DFT results

CdS7Zn6 (space group R3m) by GGA-PBEsol → mass per unit volume 4.338 g/cm^3, average distance from each atom to its closest neighbor 2.328 Å, lattice parameter along the a axis 3.826 Å, unit-cell parameter c 66.05 Å, average distance from the S site to its 4 nearest neighbors 2.350 Å
VRu2Zn (space group P4/mmm), at 4 GPa by r²SCAN → calculated bandgap 0.0 eV